C10H14Cl2MnN2O2 [P-1] by r2SCAN+rVV10 → electron density-of-states effective mass 8.9 m0, CB effective density of states at 300 K 6.7e+20 cm^-3, energy separation to the next conduction band of the same spin 0.06 eV, hole DOS mass mdh 13 m0, VB effective density of states at 300 K 1.2e+21 cm^-3, splitting between the top valence band and the next same-spin band 0.56 eV
C6H16Cl6N4O4Re [P-1] by r2SCAN+rVV10 → electron density-of-states effective mass 4.5 m0, CB effective density of states at 300 K 2.4e+20 cm^-3, energy separation to the next conduction band of the same spin 0.00 eV, opposite-spin CB edge relative to the overall CB minimum 0.49 eV, mh 17 m0, hole DOS mass mdh 8.2 m0
PtKCsP2 [Cmcm] by r2SCAN+rVV10 → electron density-of-states effective mass 2.9 m0, CB effective density of states at 300 K 1.2e+20 cm^-3, CB1–CB2 separation 0.31 eV, mh 0.61 m0, hole DOS mass mdh 3.0 m0, VB effective density of states at 300 K 1.3e+20 cm^-3
PdCdRbBr6 [C2] by r2SCAN+rVV10 → electron density-of-states effective mass 10 m0, CB effective density of states at 300 K 8.3e+20 cm^-3, energy separation to the next conduction band of the same spin 0.02 eV, mh 27 m0, hole DOS mass mdh 10 m0, VB effective density of states at 300 K 8e+20 cm^-3
C8H8N2O [P-1] by r2SCAN+rVV10 → electron density-of-states effective mass 2.7 m0, CB effective density of states at 300 K 1.1e+20 cm^-3, CB1–CB2 separation 0.02 eV, mh 3.7 m0, hole DOS mass mdh 4.0 m0, VB effective density of states at 300 K 2e+20 cm^-3
Bi2Mg2Ba [Fddd] by r2SCAN+rVV10 → electron density-of-states effective mass 0.38 m0, CB effective density of states at 300 K 5.9e+18 cm^-3, CB1–CB2 separation 0.32 eV, mh 0.36 m0, hole DOS mass mdh 0.37 m0, VB effective density of states at 300 K 5.6e+18 cm^-3
AlEuTeO6 [P312] by r2SCAN → electron density-of-states effective mass 11 m0, CB effective density of states at 300 K 8.8e+20 cm^-3, energy separation to the next conduction band of the same spin 3.61 eV, opposite-spin CB edge relative to the overall CB minimum 3.44 eV, mh 4.3 m0, hole DOS mass mdh 4.8 m0
Sr2TiSnO6 [C2/m] by r2SCAN → electron density-of-states effective mass 1.4 m0, CB effective density of states at 300 K 4.3e+19 cm^-3, CB1–CB2 separation 0.01 eV, mh 1.8 m0, hole DOS mass mdh 5.1 m0, VB effective density of states at 300 K 2.9e+20 cm^-3
TiCrRb2S4 [Fddd] by r2SCAN+rVV10 → electron density-of-states effective mass 1.9 m0, CB effective density of states at 300 K 6.4e+19 cm^-3, energy separation to the next conduction band of the same spin 0.15 eV, opposite-spin CB edge relative to the overall CB minimum 0.40 eV, mh 6.6 m0, hole DOS mass mdh 5.9 m0
Sr3Br5Cl [P2/m] by r2SCAN+rVV10 → electron density-of-states effective mass 0.38 m0, CB effective density of states at 300 K 5.9e+18 cm^-3, CB1–CB2 separation 0.27 eV, mh 2.4 m0, hole DOS mass mdh 2.2 m0, VB effective density of states at 300 K 8.3e+19 cm^-3
PaHgBaBr6 [P-31c] by r2SCAN+rVV10 → electron density-of-states effective mass 15 m0, CB effective density of states at 300 K 1.5e+21 cm^-3, energy separation to the next conduction band of the same spin 0.00 eV, opposite-spin CB edge relative to the overall CB minimum 0.45 eV, hole DOS mass mdh 14 m0, VB effective density of states at 300 K 1.3e+21 cm^-3
Sr3LiAs2H [Pnma] by r2SCAN → electron density-of-states effective mass 2.1 m0, CB effective density of states at 300 K 7.7e+19 cm^-3, CB1–CB2 separation 0.00 eV, mh 0.84 m0, hole DOS mass mdh 3.3 m0, VB effective density of states at 300 K 1.5e+20 cm^-3